compound; symmetry; system; functional; remark; result
LaScAgGa; -; (110) slab, about 13 Å thick, with tin in place of the outermost gallium; HSE; -; density of states N(E) averaged over approximately EF ± 0.2 eV 0.654 states/eV per atom
La₃Zn₂Al; -; (110) slab, about 13 Å thick, with cadmium in place of the outermost aluminum; HSE; -; density of states N(E) averaged over approximately EF ± 0.2 eV 0.507 states/eV per atom
orthorhombic PdNi₃B₂ (110); Fmm2; film thickness 7.5 Å; GGA-PBEsol; doubtful: the cells may differ in a second way, such as a distortion that only some of them made, so their differences needn't come from the stated change; density of states N(E) averaged over approximately EF ± 0.2 eV 0.621 states/eV per atom
MgZrZn₂; -; (110) slab, about 12 Å thick, with silver in place of the outermost magnesium; DFT-LDA; -; density of states N(E) averaged over approximately EF ± 0.2 eV 0.581 states/eV per atom
CaCu2Al; R3m; -; GGA-PBEsol; -; "density of states N(E) averaged over approximately EF ± 0.2 eV 0.499 states/eV per atom; average band velocity magnitude at EF 5.968 10⁵ m/s; G_VRH 23.36 GPa; VRH-averaged elastic modulus E 61.92 GPa; C11 145.2 GPa; C12 53.08 GPa"
tetragonal Sc₂BiO₂ (101); I4/mmm; film thickness 10.5 Å; WC; doubtful; density of states N(E) averaged over approximately EF ± 0.2 eV 0.091 states/eV per atom
trigonal CoAl (112̄0); P3m1; film thickness 4.0 Å; GGA-PBEsol; -; "density of states N(E) averaged over approximately EF ± 0.2 eV 1.081 states/eV per atom; electron spin polarization in an energy window around EF -51.82 %; largest local spin magnetic moment μ_spin 1.629 μB"
hexagonal NbAu₂ (112̄0); P6/mmm; film thickness 6.9 Å; GGA-PBEsol; -; density of states N(E) averaged over approximately EF ± 0.2 eV 1.015 states/eV per atom
monoclinic Zr₈CN₂ (001); C2/m; film thickness 9.7 Å; vdW-DF2; -; density of states N(E) averaged over approximately EF ± 0.2 eV 1.106 states/eV per atom
orthorhombic Co₂Pt₂Cu (110); Imm2; film thickness 8.5 Å; GGA-PBEsol; -; "density of states N(E) averaged over approximately EF ± 0.2 eV 1.013 states/eV per atom; electron spin polarization in an energy window around EF -59.07 %; largest local spin magnetic moment μ_spin 1.908 μB"
tetragonal La₅Cu₄Zn (101); P4/mmm; film thickness 3.5 Å; HSE; -; density of states N(E) averaged over approximately EF ± 0.2 eV 0.965 states/eV per atom
Zr₃O₂; -; (101̄1) slab, about 12 Å thick, with tin in place of the outermost zirconium; r²SCAN; -; density of states N(E) averaged over approximately EF ± 0.2 eV 0.269 states/eV per atom
InSb2Se; R3m; sheet, 1 layer; r²SCAN+D3(BJ); -; density of states N(E) averaged over approximately EF ± 0.2 eV 0.573 states/eV per atom
hexagonal Mg₄IrPtSi₂; P6̄m2; -; rMS-RPBEl; -; density of states N(E) averaged over approximately EF ± 0.2 eV 0.159 states/eV per atom
orthorhombic Rh₃Zn₂Al (010); Cmmm; film thickness 6.3 Å; HSE; -; density of states N(E) averaged over approximately EF ± 0.2 eV 0.362 states/eV per atom
orthorhombic Zr₄Co (010); Ibam; film thickness 18.9 Å; HSE; -; density of states N(E) averaged over approximately EF ± 0.2 eV 0.702 states/eV per atom
trigonal AuAg₄In (112̄0); P3m1; film thickness 5.9 Å; HSEsol; doubtful; density of states N(E) averaged over approximately EF ± 0.2 eV 0.253 states/eV per atom
orthorhombic TiNi₂CuAl₂ (010); Amm2; film thickness 8.5 Å; r²SCAN; -; density of states N(E) averaged over approximately EF ± 0.2 eV 0.601 states/eV per atom
tetragonal YSc₄ (110); I4/mmm; film thickness 9.3 Å; r²SCAN+SOC; -; density of states N(E) averaged over approximately EF ± 0.2 eV 2.443 states/eV per atom
rhombohedral SrNiAl₂; R3m; -; vdW-DF3-opt1; -; "density of states N(E) averaged over approximately EF ± 0.2 eV 0.650 states/eV per atom; average band velocity magnitude at EF 4.093 10⁵ m/s"
monoclinic Cu₅Sb (010); C2/m; film thickness 7.5 Å; r²SCAN; doubtful; density of states N(E) averaged over approximately EF ± 0.2 eV 0.199 states/eV per atom
trigonal Ru₅Co₃ (112̄0); P3m1; film thickness 4.0 Å; r²SCAN; -; "density of states N(E) averaged over approximately EF ± 0.2 eV 1.034 states/eV per atom; electron spin polarization in an energy window around EF -12.42 %; largest local spin magnetic moment μ_spin 2.180 μB"
Sc5PtAu4; P4/mmm; -; HSE; -; density of states N(E) averaged over approximately EF ± 0.2 eV 0.466 states/eV per atom
monoclinic Ba₂AgIn₂ (010); C2/m; film thickness 5.2 Å; HSE; -; density of states N(E) averaged over approximately EF ± 0.2 eV 0.662 states/eV per atom